First-principles data

formula	symmetry	case	functional	average outward displacement of the defect's nearest neighbors [Å]	largest atomic shift in the host crystal [Å]
Y$_6$Ge$_3$Se$_2$Te	C2/m	neutral Se vacancy, 36-atom cell	r²SCAN	0.063	0.081
ZrNbGa	P4/nmm	neutral Ga on the Zr site, 24-atom cell	r²SCAN	0.031	0.045
Hf$_3$Zr$_4$CN$_6$	P1	neutral Hf vacancy (site 1 of 3), 28-atom cell	r²SCAN	0.130	0.145
RuAuZn$_2$	P4/mmm	neutral Au vacancy, 32-atom cell	r²SCAN	-0.065	0.116
MgZrCo4	F-43m	neutral Zr-on-Co antisite, 24-atom cell	r²SCAN	0.085	0.130
Sc$_5$Al$_3$N$_8$	P2/m	neutral Sc vacancy (site 2 of 4), 32-atom cell	r²SCAN	0.099	0.117
Ba$_3$Ti$_2$O$_6$	I4/mmm	neutral Ti vacancy, 44-atom cell	r²SCAN	0.281	0.401
GeSi7	Pmma	neutral Si-on-Ge antisite, 32-atom cell	r²SCAN	-0.035	0.036
In$_2$Al$_5$As$_5$Sb$_2$	Cm	neutral In on the Al site (site 2 of 5), 42-atom cell	r²SCAN	0.132	0.137
BaSrBiF$_2$	I4mm	neutral Ba vacancy, 25-atom cell	GGA-PBEsol	0.104	0.434
GaAl$_3$As$_2$Sb$_2$	R3m	neutral Sb on the As site (next to 4 Al), 32-atom cell	r²SCAN	0.126	0.168
Sc3Cu	Immm	neutral Sc vacancy (14-fold site), 36-atom cell	r²SCAN	-0.021	0.463
V$_3$Co$_5$	Cmmm	neutral Co vacancy (site 1 of 3), 32-atom cell	GGA-PBEsol	-0.043	0.193
In$_{12}$GaSn$_3$	P4/mmm	neutral Sn on the In site (site 5 of 5), 32-atom cell	r²SCAN	0.001	0.085
NiAuAgIn$_2$	P3m1	neutral In vacancy (next to 3 Ag, 3 Au, 3 In and 2 Ni), 30-atom cell	r²SCAN	-0.061	0.247
W2MoVTe8	P3m1	neutral Te vacancy (site 2 of 8), 36-atom cell	r2SCAN+rVV10	0.483	1.700